Calculated properties

A neutral native Zr interstitial in Pd4Zr2HfAs4 (P1, triclinic) (33 atoms per supercell) was studied in r2SCAN+SOC, where its density of states N(E) averaged over approximately E_F ± 0.4 eV equals 0.384 states/eV per atom.